Computed values

Crystal, Symmetry, Theory, Remark, Mixing enthalpy with respect to P4mm CaSnO2 and P4mm GeSnO2 [meV atom⁻¹]
ordered CaGe0.5Sn1.5O3, #8, PBEsol, doubtful: the cell and its end members may not have kept one structure, -23.20